| Compound | Symmetry | Case | observed | Method | Remark | Result |
|---|---|---|---|---|---|---|
| monoclinic Ca2Pb3O8 | C2/m | - | - | HSE06 | - | cell volume per atom 15.2 Å³ per atom |
| Mg5Hg3 | Cmmm | - | Mg5Hg3 (P63/mcm): formation enthalpy = -217 kJ/mol (298 K, Knudsen effusion mass spectrometry) | LDA | doubtful: it includes the strain energy of another functional's geometry | formation energy from the elements -0.41 eV/atom |
| orthorhombic V2AlB2 | Cmmm | keeping the Mn2AlB2 lattice | - | PBEsol | - | magnetic moment 0.09 μ_B/atom |
| SrIn2S4 | I422 | - | - | r²SCAN | - | formation energy from the elements -1.23 eV/atom |
| monoclinic C8H4N2 | P21/c | at 1.5 gigapascals | - | HSE06+BSE | - | lowest direct exciton binding energy 0.942 eV; lowest bright exciton energy 3.122 eV; index of refraction at 589 nm (excitons included) 2.024 |
| rhombohedral Sr2PtGe | R3m | - | - | PBEsol | - | minimum optical phonon frequency ω_min at the Γ point (imaginary modes negative) 80.39 cm⁻¹ |
| trigonal Ba6Mo3O14 | P3 | - | - | r²SCAN | - | DOS within ~0.4 eV of E_F 0.383 states/eV per atom; spin polarization near the Fermi level 86.64 %; highest spin moment of any atom 0.672 μB |
| rhombohedral Au6Al | R-3 | at 5 gigapascals | - | EAM (force field) | - | cell volume per atom 16.8 Å³ per atom |
| monoclinic MgAgAlSe3 | Cm | - | - | HSE06 | - | lattice parameter along the a axis 13.78 Å; b lattice parameter 4.062 Å; c lattice constant 6.030 Å; density ρ 4.327 g/cm³; average nearest-neighbor distance 2.451 Å; conventional unit-cell parameter β 115.8 deg |
| cubic Mg3Pd3P4 | P-43m | - | - | PBEsol | - | formation energy from the elements -0.38 eV/atom |
| Zn4N | Pm-3m | - | - | PET-OMAD-S (machine-learned potential) | - | G_H 17.26 GPa; E_VRH 48.93 GPa; c11 119.5 GPa; c12 88.36 GPa; c44 18.50 GPa; Poisson's ratio from the Hill-averaged bulk and shear moduli 0.417 |
| monoclinic C8H18N2S4 | C2/m | - | - | HSE06+D3(BJ) | - | calculated E_g 2.80 eV |